First-principles data

formula  symmetry  system  method  work function [eV]  experiment
hexagonal VPd₃  P6₃/mmc, no. 194  (202̄1) face  r²SCAN  4.63  -
trigonal ReRuOsB₆  P3̄m1, no. 164  (101̄0) face  r²SCAN  5.02  -
ScCuAl4  P4/mmm  (113) surface  r²SCAN  4.17  -
GeSb2  P-3m1  (10-11) surface  r2SCAN+rVV10  4.40  -
cubic Mg₃GaO  Pm3̄m, no. 221  (211) face  GGA-PBEsol  3.57  -
orthorhombic Sr₁₄Ge₁₁N₆  Pmmn, no. 59  (011) face  r2SCAN+rVV10  2.91  -
C49 HfSi2  Cmcm  (021) surface  r²SCAN  4.82  HfSi2 (Cmcm): work function 4.51 eV (298 K)
tetragonal FeNi₂Pt  P4₂/mmc, no. 131  (112) face  r²SCAN  5.04  -
rhombohedral Y₄NiRh₂Pd  R3̄m, no. 166  (022̄1) face, no spin  GGA-PBEsol  3.08  -
Ag3Au3Ge10P12  C2  (001) surface  r2SCAN+rVV10  4.88  -
monoclinic Y₄NbN₅  C2/m, no. 12  (101) face  r²SCAN  1.82  -
cubic AgGa₃  Pm3̄m, no. 221  (221) face  r²SCAN  4.35  -